Simulation summary

rev-vdW-DF2 predicts that the band of the antisymmetric C-H stretch of CH3 bonded to N (the lower in wavenumber of 2 such; 2 modes per cell) at the reacting site after the step SiMe3(NMe2) → SiMe3* + NMe2* on bare buckled-dimer Si(100)-p(2×2) surface (cell covering 1.2 square nanometres) (remark: not checked against measurements; the product may have lower forms) has an IR band intensity per simulation cell (electric field along the surface normal) of 27 km/mol.